Calculated properties

monoclinic Ac₂AuOP₂ in C2/m, monoclinic / r2SCAN / convex hull distance ΔE_hull 0.0 meV atom⁻¹ / cohesive energy of the solid 5.27 eV atom⁻¹ / ρ 8.74 g/cm^3 / formation energy E_f calculated with spin–orbit coupling (SOC) -1.928 eV atom⁻¹